Within PBE+D3(BJ), an atomically thin sheet of AlScO<sub>3</sub> (space group #156) (1 layer) is found to have a cleaving energy of 0.96 J/m2.
A (110)-oriented surface of 3C-carborundum (13.9 Å film, hydrogen-capped) was studied in LDA, where its conduction band minimum below the vacuum level equals 3.34 eV.
Within PBE, N substituting for O in BiGaO3 (space group R3c) (16.7% N) is found to have a total spin moment per cell of 0.999 μ_B and a highest spin moment of any atom of 0.404 μ_B.
In4TeSe2S (space group Pm) was studied in PBE+D3(BJ), where its conduction-band effective mass equals 0.09 m_0.
A (11-20)-oriented surface of AlB<sub>2</sub> (aluminium diboride) (space group #191) (6.0 Å film) was studied in PBEsol, where its mean distance to the closest neighbouring atom equals 1.904 Å, its slab thickness between the outermost nuclei equals 4.891 Å and its smallest interatomic separation equals 1.660 Å.
Within PBEsol, PtPdSi<sub>2</sub> (space group #26) is found to have a volume of 14.7 Å3/atom.
Neutral V<sub>Si</sub> (site 2 of 2) in Sn<sub>3</sub>GeSi<sub>2</sub>N<sub>8</sub> (space group #6) (28-atom cell) was studied in HSE06 (remark: doubtful), where its calculated widest gap in the density of states around E<sub>F</sub> equals 0.476 eV.
ordered Ta<sub>0.5</sub>Nb<sub>0.5</sub>Al<sub>3</sub> (space group #65) was studied in LDA, where its electronic DOS in a window of about ±0.4 eV centered on the Fermi energy equals 0.166 states/eV per atom.
SnPb5Ge6Si8 (space group Pm) was studied in PET-MAD-S 1.6 (machine-learned potential), where its isotropic aggregate V<sub>S</sub> equals 2.279 km/s and its Debye temperature from elastic constants equals 252.9 K.
Fe<sub>7</sub>WNi<sub>2</sub> (space group #38) was studied in PBEsol, where its mass density equals 10.19 g/cm³, its mean distance to the closest neighbouring atom equals 2.434 Å, its unit cell dimension a equals 3.029 Å, its b equals 3.847 Å, its c lattice constant equals 19.36 Å and its average distance from Fe to its 8 nearest neighbors equals 2.452 Å.
A (001)-oriented surface of Fe<sub>2</sub>Co<sub>2</sub>Ni (space group #12) (5.5 Å film) was studied in PBE, where its total magnetic moment per atom equals 1.97 μB/atom.
A neutral S vacancy (site 3 of 3) in Mo4Se4TeS3 (space group Cm) (24-atom cell, from the pure elements) was studied in PET-OMat-S (machine-learned potential) (remark: doubtful: it includes the strain energy of another functional's geometry), where its E<sub>f</sub> equals 2.89 eV.
A (010)-oriented surface of BiSb<sub>3</sub>SeTe<sub>5</sub> (space group #8) (4.3 Å film) was studied in PBE, where its surface energy σ equals 0.15 J/m2.
Within PBE0@PBE, ordered ZnSe<sub>0.25</sub>S<sub>0.75</sub> (space group #215) is found to have a calculated widest gap in the density of states around E<sub>F</sub> of 3.698 eV and a calculated ε(lowest unoccupied) − ε(highest occupied) of 3.698 eV.
Within MACE-MPA-0 (machine-learned potential), YLuTa<sub>2</sub>O<sub>8</sub> (space group #3) is found to have a ΔE<sub>f</sub> of -3.45 eV atom⁻¹.
Neutral Al<sub>Ni</sub> in Ni<sub>2</sub>Al<sub>5</sub> (space group #12) (28-atom cell, Ni-rich) was studied in TPSS (remark: doubtful: it includes the strain energy of another functional's geometry), where its E<sub>f</sub> equals 2.14 eV.